orthorhombic Cu$_4$Zn$_2$SiGeS$_8$ in Amm2; DFT-r2SCAN; ΔH$_f$ -0.6 eV per atom
orthorhombic LaYbSe$_2$S in Cmc2$_1$; DFT-HSE06 (remark: doubtful: two programs disagree under PBEsol; 4f levels left out); theoretical E$_{gap}$ 1.3 eV
tetragonal In$_4$Ga$_3$AlAs$_8$ (indium gallium aluminum arsenide) in P$\bar{4}$m2, +3% axial strain in the [110] direction; DFT-HSE06; cell parameter a 4.201 Å; cell parameter along the c axis 23.43 Å; ρ$_{calc}$ 5.203 g cm⁻³; mean nearest-neighbour distance 2.530 Å; shortest In nearest-neighbour distance 2.627 Å; distance from indium to the furthest atom in its first coordination sphere 2.629 Å
orthorhombic Cr-Co compound CrCo in Pnma; SOGGA11; DOS near E$_F$ (about ±0.2 eV) 1.360 states/eV per atom
SbNO2F6 in Cmmm; rev-vdW-DF2 (remark: doubtful); harmonic average of the effective mass of holes over crystal directions 4.532 mₑ
orthorhombic V-Mn-Co compound V$_6$MnCo in Amm2; r²SCAN+rVV10; DOS near E$_F$ (about ±0.4 eV) 0.852 states/eV per atom; relative energy vs. P4/mmm ordering 4.086 meV/atom
cubic perovskite BaNbO3 in Pm-3m, +1% biaxial strain in the (110) plane; DFT-r2SCAN; DOS near E$_F$ (about ±0.2 eV) 0.257 states/eV per atom; energy relative to the unstrained structure 2.429 meV/atom; ⟨σ$_∥$⟩ (tension positive) 3.122 GPa
rhombohedral PbCd$_4$Se$_5$ (lead cadmium selenide) in R3m; TPSS (remark: doubtful); harmonic average of the effective mass of holes over crystal directions 0.862 mₑ
NbIr8 in I4/mmm; DFT-r2SCAN; DOS near E$_F$ (about ±0.2 eV) 0.818 states/eV per atom
γ-MoC in P$\bar{6}$m2; DFT-PBEsol; bulk modulus B 371 GPa
monoclinic HfZr$_2$PdNi$_3$Sb$_4$ in Pm, +1.6% (001) biaxial strain, out-of-plane dimension fixed; DFT-r2SCAN; mean nearest-neighbour distance 2.614 Å; shortest Hf nearest-neighbour distance 2.693 Å; distance from hafnium to the furthest atom in its first coordination sphere 3.322 Å
γ-Cu$_9$In$_4$; DFT-r2SCAN (remark: without LO-TO splitting); highest Γ-point phonon frequency 229 cm-1
orthorhombic C$_3$H$_7$NO$_2$Te in P2$_1$2$_1$2$_1$; MACE-MPA-0+D3(BJ) (machine-learned potential) (remark: doubtful: it relaxed to a cell whose proportions differ from the given one's by over 8%); Voigt–Reuss–Hill shear modulus 8.95 GPa; Hill-averaged Young's modulus 23.86 GPa; VRH Poisson's ratio 0.333
cubic TeF$_6$ in Im$\bar{3}$m, pressure: 6 GPa; vdW-DF; atomic volume 16 Å³ per atom
Y2CoNi4Si3 in P-4m2, +1% uniaxial strain along [100]; DFT-r2SCAN; DOS near E$_F$ (about ±0.2 eV) 0.631 states/eV per atom; spin polarization P close to the Fermi level -10.90 %; maximum spin magnetic moment on a single atom 1.939 μB; energy relative to the unstrained structure 0.841 meV/atom; uniaxial stress (tension positive) 1.906 GPa
Sn3CoNi12 in P4/mmm; DFT-r2SCAN; total magnetic moment per atom 0.3 μ_B/atom